Relaxed structures from a DFT study of interstitial Zn at the perfect screw dislocation in GaAs (F-43m)

They can include metastable forms and reference structures, such as a clean host or a free molecule. Learned potentials proposed many of the starting structures, and made any amorphous part.

The defect in the dipole's cell (As288Ga288Zn), relaxed in r2SCAN:
577
Lattice="21.2493 -19.6576 2.0034 20.655 19.6576 -2.0062 0 0 16.0337" pbc="T T T"
Ga 30.108 10.245 -1.003
As 27.772 9.491 -0.793
Ga 13.837 6.892 -0.662
As 13.839 9.346 -0.729
As 25.465 6.194 -0.571
Ga 16.153 10.182 -0.589
Ga 23.125 10.263 -0.585
As 16.149 12.637 -0.552
Ga 25.431 13.558 -0.621
As 18.511 6.126 -0.496
Ga 20.821 6.968 -0.488
As 20.811 9.423 -0.534
As 23.115 12.719 -0.521
Ga 18.458 13.479 -0.474
As 23.188 2.891 -0.295
Ga 18.542 3.674 -0.343
As 18.434 15.933 -0.325
Ga 20.734 16.787 -0.302
As 20.964 -0.411 0.041
Ga 16.43 0.383 -0.022
Ga 23.27 0.446 0.042
Ga 40.756 0.405 0.007
As 20.655 19.235 -0.03
As 14.189 -0.501 0.052
Ga 5.789 0.484 0.11
As 25.698 -3.65 0.426
Ga 14.123 -2.95 0.389
As 5.687 2.923 0.384
Ga 35.985 3.61 0.399
Ga 28.017 -2.821 0.528
As 33.667 2.741 0.546
Ga 8.003 3.696 0.624
As 11.854 -3.878 0.691
As 8.008 6.162 0.742
Ga 11.812 -6.292 0.762
As 30.399 -6.95 0.869
Ga 31.298 6.98 0.854
As 31.297 9.432 0.949
As 10.333 9.402 1
As 9.46 -6.96 1.1
As 28.947 6.294 1.138
Ga 10.328 6.941 1.075
Ga 32.722 -6.182 1.194
Ga 28.973 3.88 1.174
Ga 12.661 10.184 1.227
As 32.721 -3.717 1.25
As 12.728 2.786 1.341
Ga 26.608 10.302 1.257
As 26.614 12.756 1.341
As 15.017 6.092 1.385
Ga 24.293 7.01 1.437
As 17.323 9.382 1.43
As 24.293 9.465 1.406
Ga 14.971 13.46 1.436
Ga 7.042 -2.767 1.517
Ga 15.031 3.635 1.533
As 21.986 6.163 1.527
Ga 17.331 6.927 1.483
Ga 19.636 10.221 1.472
As 19.624 12.675 1.522
Ga 21.934 13.516 1.511
As 4.742 -3.64 1.568
Ga 35.041 -2.926 1.57
As 26.705 2.946 1.592
As 10.714 -0.566 1.662
As 19.712 2.854 1.699
Ga 22.012 3.708 1.681
As 21.899 15.968 1.671
As 34.96 -0.482 1.881
Ga 12.946 0.371 1.928
As 17.506 -0.449 2.049
Ga 2.279 0.439 2.002
Ga 19.798 0.409 2.013
Ga 37.262 0.37 1.974
As 24.496 -0.362 2.092
As 6.961 -0.332 2.091
Ga 26.815 0.506 2.081
Ga 30.593 0.83 2.18
As 20.015 -16.804 2.276
Ga 22.315 -15.95 2.299
As 22.224 -3.672 2.321
Ga 17.573 -2.9 2.292
As 22.285 -13.496 2.44
As 15.272 -3.746 2.41
Ga 24.536 -2.818 2.386
As 37.179 2.813 2.352
Ga 4.533 3.731 2.406
Ga 17.63 -12.738 2.476
Ga 24.596 -12.66 2.52
As 17.623 -10.278 2.535
Ga 19.937 -9.436 2.493
As 19.93 -6.977 2.451
Ga 15.282 -6.198 2.538
Ga 22.243 -6.131 2.465
As 15.313 -13.58 2.563
As 24.591 -10.203 2.556
As 26.902 -6.906 2.63
Ga 10.613 -2.911 2.611
Ga 12.973 -9.464 2.74
Ga 26.903 -9.361 2.695
As 29.223 -3.615 2.664
As 9.176 3.013 2.727
Ga 32.507 3.693 2.676
As 12.971 -7.017 2.763
Ga 29.226 -6.087 2.81
As 32.495 6.144 2.786
Ga 30.114 10.255 3.01
Ga 9.077 0.608 3.07
As 30.16 3.041 3.096
As 11.522 6.109 3.147
As 33.907 -7.019 3.22
Ga 8.29 -6.095 3.171
Ga 31.542 -2.878 3.218
Ga 11.524 3.642 3.239
Ga 27.766 7.044 3.195
As 27.779 9.489 3.225
Ga 13.84 6.919 3.345
As 13.831 9.38 3.274
As 8.315 -3.626 3.352
As 25.462 6.204 3.431
Ga 16.149 10.196 3.416
Ga 23.118 10.259 3.43
Ga 25.426 13.55 3.393
As 18.501 6.117 3.511
Ga 20.811 6.963 3.522
As 20.805 9.418 3.475
As 16.139 12.652 3.45
As 23.111 12.713 3.489
Ga 18.451 13.488 3.533
As 36.199 -3.743 3.579
Ga 3.545 -2.835 3.636
As 16.217 2.812 3.598
Ga 25.485 3.751 3.573
Ga 38.503 -2.901 3.694
As 23.187 2.894 3.702
Ga 18.526 3.662 3.663
As 18.419 15.943 3.679
Ga 20.722 16.792 3.708
As 31.653 -0.507 3.813
As 38.429 -0.451 3.958
As 3.389 -0.396 3.983
As 20.986 -0.417 4.03
Ga 16.264 0.374 3.986
Ga 23.27 0.447 4.021
Ga 33.887 0.361 3.989
Ga 40.727 0.401 4.004
As 20.636 19.24 3.985
As 13.937 -0.48 4.08
Ga 5.655 0.44 4.071
As 28.104 -0.286 4.218
As 23.479 -16.77 4.282
Ga 18.83 -15.994 4.308
As 18.744 -3.72 4.308
Ga 21.044 -2.868 4.29
Ga 18.765 -6.174 4.448
As 25.721 -3.633 4.446
Ga 14.079 -2.924 4.394
As 5.71 2.908 4.394
Ga 35.997 3.635 4.418
As 18.803 -13.538 4.46
As 25.761 -13.473 4.531
Ga 21.114 -12.694 4.452
As 21.105 -10.237 4.5
Ga 23.419 -9.397 4.544
As 16.457 -7.012 4.527
As 23.414 -6.938 4.495
Ga 14.164 -12.742 4.612
Ga 16.464 -9.465 4.556
Ga 25.729 -6.094 4.596
Ga 28.027 -2.742 4.573
As 33.698 2.785 4.559
Ga 28.075 -12.652 4.708
As 14.154 -10.294 4.694
As 28.076 -10.199 4.72
As 11.745 -3.658 4.677
Ga 7.997 3.834 4.685
Ga 11.76 -6.142 4.764
As 7.987 6.256 4.765
As 30.404 -6.955 4.872
Ga 31.295 6.947 4.863
Ga 30.401 -9.413 4.95
As 10.335 9.418 5.007
As 31.29 9.406 4.955
As 9.452 -6.941 5.118
As 28.954 6.207 5.135
Ga 10.332 6.959 5.08
Ga 32.739 -6.214 5.198
As 32.736 -3.779 5.243
Ga 28.942 3.769 5.236
Ga 12.659 10.202 5.248
Ga 26.604 10.281 5.273
As 12.72 2.735 5.378
As 15.011 6.073 5.387
Ga 24.292 6.999 5.449
As 17.32 9.379 5.431
As 24.289 9.453 5.417
As 26.601 12.735 5.357
Ga 7.061 -2.81 5.493
Ga 15.026 3.61 5.548
As 21.982 6.159 5.534
Ga 17.324 6.92 5.49
Ga 19.633 10.221 5.478
As 19.626 12.678 5.523
Ga 14.97 13.461 5.45
Ga 21.938 13.522 5.517
As 4.747 -3.655 5.573
Ga 35.025 -2.923 5.59
Zn 30.221 0.431 5.615
As 26.638 2.925 5.587
Ga 9.042 0.555 5.676
As 19.706 2.852 5.699
Ga 22.006 3.706 5.68
As 21.91 15.977 5.67
As 17.504 -0.459 5.987
As 35.015 -0.48 5.966
As 6.833 -0.39 6.022
Ga 2.276 0.439 6.041
Ga 19.788 0.404 5.972
Ga 37.291 0.367 6.016
Ga 26.666 0.471 5.974
As 24.392 -0.39 6.091
Ga 12.85 0.33 6.141
As 19.999 -16.808 6.283
Ga 22.303 -15.961 6.303
As 22.203 -3.687 6.333
Ga 17.562 -2.907 6.283
As 22.283 -13.506 6.447
As 15.262 -3.758 6.389
Ga 24.509 -2.841 6.385
As 37.178 2.811 6.368
Ga 4.528 3.728 6.387
Ga 17.632 -12.731 6.489
Ga 24.594 -12.666 6.529
As 17.622 -10.275 6.549
Ga 19.935 -9.438 6.505
As 19.923 -6.982 6.465
Ga 15.277 -6.211 6.532
Ga 22.234 -6.142 6.475
As 15.32 -13.565 6.583
As 24.585 -10.212 6.563
As 26.898 -6.937 6.637
Ga 12.963 -9.476 6.715
Ga 26.904 -9.392 6.697
As 12.959 -7.023 6.71
As 29.228 -3.673 6.671
As 9.171 2.868 6.658
Ga 32.418 3.598 6.657
Ga 29.221 -6.126 6.819
Ga 10.61 -3.015 6.824
As 32.462 6.073 6.795
As 30.145 2.673 6.994
Ga 30.105 10.225 7.018
As 10.697 -0.59 7.088
As 11.506 6.102 7.148
Ga 8.267 -6.109 7.193
Ga 31.564 -3.009 7.227
Ga 11.479 3.64 7.213
Ga 27.777 6.986 7.197
As 27.779 9.441 7.23
As 33.901 -7 7.255
Ga 13.837 6.893 7.345
As 13.838 9.348 7.27
As 8.272 -3.653 7.393
As 31.592 -0.608 7.406
As 25.46 6.179 7.441
Ga 16.151 10.182 7.421
Ga 23.12 10.264 7.437
Ga 25.429 13.56 7.403
As 18.507 6.125 7.518
Ga 20.815 6.968 7.529
As 20.806 9.423 7.483
As 16.148 12.638 7.452
As 23.113 12.72 7.498
Ga 18.458 13.479 7.537
As 36.197 -3.743 7.592
Ga 3.559 -2.823 7.637
As 16.239 2.814 7.612
Ga 25.464 3.724 7.592
Ga 38.5 -2.902 7.709
As 23.16 2.886 7.711
Ga 18.535 3.673 7.669
As 18.435 15.933 7.679
Ga 20.736 16.787 7.709
As 38.433 -0.454 7.995
As 3.486 -0.381 7.994
As 20.908 -0.424 8.036
Ga 33.766 0.335 7.999
Ga 16.427 0.38 7.985
Ga 23.19 0.44 8.023
Ga 40.719 0.402 8.023
As 20.658 19.236 7.968
As 14.187 -0.506 8.064
As 27.769 -0.434 8.119
Ga 5.79 0.482 8.125
As 23.471 -16.768 8.291
Ga 18.825 -15.995 8.323
As 18.715 -3.724 8.315
Ga 21.016 -2.874 8.296
Ga 14.12 -2.956 8.403
As 5.687 2.921 8.4
Ga 35.963 3.617 8.422
As 18.802 -13.542 8.469
As 25.762 -13.475 8.542
Ga 21.112 -12.703 8.459
As 21.1 -10.249 8.508
As 16.433 -7.018 8.538
As 23.397 -6.962 8.504
Ga 18.745 -6.18 8.457
As 25.665 -3.691 8.454
Ga 14.125 -12.755 8.623
Ga 16.441 -9.475 8.566
Ga 23.412 -9.414 8.554
Ga 25.711 -6.138 8.601
Ga 27.97 -2.862 8.555
As 33.644 2.768 8.566
Ga 8.002 3.692 8.641
As 14.12 -10.291 8.701
As 28.074 -10.188 8.747
As 11.851 -3.885 8.708
Ga 28.069 -12.636 8.753
Ga 11.808 -6.301 8.78
As 8.008 6.157 8.759
As 30.409 -6.957 8.889
Ga 31.281 6.91 8.859
Ga 30.407 -9.418 8.969
Ga 29.985 -0.067 9.045
As 10.336 9.392 9.018
As 31.281 9.377 8.965
As 9.457 -6.977 9.119
Ga 28.958 3.611 9.125
As 28.962 6.096 9.123
Ga 10.328 6.933 9.093
Ga 32.731 -6.189 9.246
Ga 12.672 10.15 9.244
As 32.721 -3.729 9.332
Ga 26.612 10.279 9.267
As 12.728 2.783 9.357
As 15.016 6.089 9.397
As 17.321 9.379 9.443
As 24.292 9.455 9.422
As 26.614 12.74 9.355
Ga 7.042 -2.768 9.534
Ga 15.032 3.632 9.549
As 21.982 6.16 9.542
Ga 17.33 6.923 9.499
Ga 24.294 6.999 9.451
Ga 19.634 10.219 9.488
As 19.623 12.674 9.535
Ga 14.987 13.44 9.453
Ga 21.933 13.517 9.527
As 4.741 -3.639 9.587
Ga 35.033 -2.936 9.611
As 26.637 2.851 9.579
As 10.716 -0.569 9.681
As 19.7 2.85 9.714
Ga 21.999 3.706 9.695
As 21.9 15.969 9.683
Ga 12.95 0.368 9.945
As 34.951 -0.485 9.965
Ga 2.281 0.44 10.008
Ga 19.771 0.404 10.023
Ga 26.57 0.397 10.032
Ga 37.254 0.376 10.027
As 17.487 -0.457 10.063
As 24.304 -0.418 10.077
As 6.963 -0.333 10.106
As 20.004 -16.806 10.293
Ga 22.307 -15.954 10.316
As 22.178 -3.704 10.337
Ga 17.562 -2.909 10.308
As 15.262 -3.758 10.427
Ga 24.477 -2.858 10.393
As 37.169 2.819 10.372
Ga 4.533 3.73 10.422
As 22.281 -13.5 10.457
Ga 17.621 -12.744 10.495
Ga 24.593 -12.665 10.537
Ga 19.926 -9.449 10.51
As 19.911 -6.994 10.468
Ga 22.221 -6.156 10.481
As 15.304 -13.58 10.584
As 17.613 -10.287 10.553
As 24.59 -10.207 10.574
Ga 15.27 -6.213 10.555
Ga 10.612 -2.916 10.627
Ga 26.905 -9.367 10.713
As 26.908 -6.911 10.651
As 29.257 -3.627 10.684
As 9.177 3.01 10.743
Ga 32.486 3.634 10.701
Ga 12.955 -9.493 10.756
As 12.96 -7.04 10.78
Ga 29.242 -6.104 10.832
As 32.468 6.098 10.813
Ga 30.11 10.234 11.017
Ga 9.079 0.606 11.088
As 33.933 -7.065 11.238
Ga 8.288 -6.103 11.187
As 30.121 3.004 11.186
As 11.523 6.103 11.166
Ga 27.788 6.969 11.175
As 27.786 9.434 11.219
Ga 11.525 3.637 11.257
As 13.838 9.359 11.295
As 8.314 -3.632 11.369
Ga 31.584 -2.948 11.373
Ga 29.914 0.601 11.366
As 25.467 6.176 11.438
Ga 13.844 6.904 11.364
Ga 16.154 10.184 11.434
Ga 23.118 10.255 11.443
Ga 25.424 13.55 11.401
As 18.501 6.114 11.529
Ga 20.812 6.96 11.539
As 20.804 9.416 11.492
As 16.151 12.639 11.468
As 23.11 12.71 11.504
Ga 18.459 13.482 11.55
As 36.231 -3.763 11.588
As 16.218 2.811 11.618
Ga 25.479 3.723 11.574
Ga 38.529 -2.907 11.708
Ga 3.545 -2.832 11.65
As 23.174 2.884 11.714
Ga 18.528 3.659 11.685
As 18.436 15.936 11.695
Ga 20.735 16.792 11.724
As 38.483 -0.455 11.962
As 3.39 -0.393 11.993
Ga 16.267 0.373 12.011
Ga 23.2 0.44 12.042
Ga 40.767 0.405 12.011
As 20.658 19.241 11.998
As 13.939 -0.483 12.1
As 20.934 -0.429 12.052
As 27.798 -0.358 12.094
Ga 5.657 0.439 12.084
Ga 33.937 0.378 12.07
As 23.479 -16.77 12.296
Ga 18.825 -15.995 12.327
As 18.726 -3.73 12.328
Ga 21.024 -2.879 12.31
Ga 14.077 -2.928 12.413
As 31.726 -0.615 12.378
As 5.71 2.907 12.409
Ga 36.001 3.639 12.441
As 18.799 -13.54 12.477
As 25.76 -13.475 12.548
Ga 21.111 -12.698 12.469
As 21.1 -10.242 12.516
As 16.445 -7.024 12.545
As 23.402 -6.948 12.51
Ga 18.753 -6.184 12.466
As 25.682 -3.653 12.454
Ga 27.99 -2.801 12.548
Ga 14.14 -12.764 12.634
Ga 16.451 -9.478 12.573
Ga 23.415 -9.405 12.561
Ga 25.717 -6.111 12.609
As 33.694 2.793 12.605
Ga 28.073 -12.658 12.725
As 14.139 -10.313 12.713
As 28.074 -10.206 12.739
As 11.743 -3.666 12.694
Ga 7.998 3.831 12.701
Ga 11.756 -6.152 12.779
As 7.987 6.252 12.783
As 30.411 -6.976 12.895
Ga 31.286 6.949 12.878
Ga 30.402 -9.432 12.97
As 10.337 9.409 13.028
As 31.288 9.408 12.971
As 9.449 -6.957 13.131
Ga 10.332 6.952 13.099
Ga 32.769 -6.318 13.226
Ga 28.907 3.792 13.225
As 28.942 6.227 13.178
As 32.816 -3.902 13.297
Ga 12.669 10.165 13.275
Ga 26.607 10.275 13.261
As 12.722 2.734 13.397
As 15.012 6.071 13.411
As 24.293 9.446 13.427
As 26.602 12.731 13.359
Ga 7.06 -2.81 13.508
Ga 17.326 6.917 13.51
Ga 24.301 6.989 13.458
As 17.322 9.376 13.454
Ga 19.635 10.219 13.497
As 19.628 12.676 13.545
Ga 14.985 13.44 13.47
Ga 21.94 13.522 13.534
As 4.745 -3.655 13.587
Ga 35.085 -2.963 13.606
As 26.629 2.93 13.604
Ga 15.029 3.608 13.57
As 21.988 6.156 13.55
Ga 9.041 0.554 13.693
As 19.716 2.851 13.724
Ga 22.019 3.702 13.705
As 21.911 15.977 13.691
As 35.161 -0.51 13.947
As 17.51 -0.457 14.02
As 6.83 -0.39 14.038
Ga 19.796 0.404 14.017
Ga 37.401 0.378 14.023
Ga 26.632 0.493 14.021
As 24.368 -0.386 14.079
Ga 2.291 0.441 14.056
Ga 12.852 0.33 14.16
As 20.009 -16.806 14.296
Ga 22.31 -15.957 14.319
As 22.2 -3.685 14.35
Ga 17.563 -2.905 14.307
As 15.263 -3.757 14.41
Ga 24.502 -2.832 14.402
As 37.202 2.813 14.379
Ga 4.532 3.731 14.403
As 22.286 -13.503 14.463
Ga 17.632 -12.73 14.506
Ga 24.596 -12.664 14.546
Ga 19.934 -9.437 14.522
As 19.922 -6.982 14.481
Ga 22.232 -6.14 14.492
As 15.318 -13.563 14.603
As 17.621 -10.274 14.566
As 24.586 -10.21 14.581
As 26.896 -6.934 14.65
Ga 15.276 -6.21 14.551
Ga 12.961 -9.476 14.732
Ga 26.904 -9.391 14.714
As 12.959 -7.022 14.728
As 29.219 -3.672 14.659
As 9.17 2.867 14.676
Ga 32.461 3.655 14.717
Ga 29.219 -6.131 14.83
Ga 10.61 -3.015 14.839
As 32.468 6.118 14.822
As 31.714 -0.634 14.877
As 10.697 -0.59 15.103
Ga 8.267 -6.11 15.202
Ga 31.566 -3.058 15.182
As 30.106 2.982 15.153
Ga 11.479 3.639 15.232
As 11.507 6.101 15.168
Ga 27.759 7.054 15.209
As 33.923 -7.047 15.286
As 8.272 -3.653 15.406
As 36.228 -3.766 15.617
As 16.244 2.817 15.633
Ga 25.488 3.739 15.624
Ga 38.525 -2.91 15.726
Ga 3.56 -2.823 15.654
Ga 33.843 0.32 15.876
Ga 29.959 0.663 15.888
As 38.486 -0.462 16.011
As 3.486 -0.38 16.017
As 27.787 -0.383 16.061
As 23.477 -16.766 16.308
Ga 18.845 -15.986 16.338
As 18.731 -3.713 16.335
Ga 21.036 -2.862 16.322
As 18.811 -13.534 16.484
Ga 21.12 -12.693 16.476
As 21.108 -10.238 16.524
As 23.41 -6.944 16.518
Ga 18.755 -6.169 16.475
As 25.764 -13.472 16.559
Ga 14.138 -12.735 16.643
Ga 16.45 -9.464 16.584
Ga 23.42 -9.399 16.57
As 16.442 -7.007 16.555
Ga 25.724 -6.108 16.614
As 14.128 -10.274 16.72
Ga 28.07 -12.634 16.769
As 28.073 -10.185 16.764
Ga 30.405 -9.414 16.983
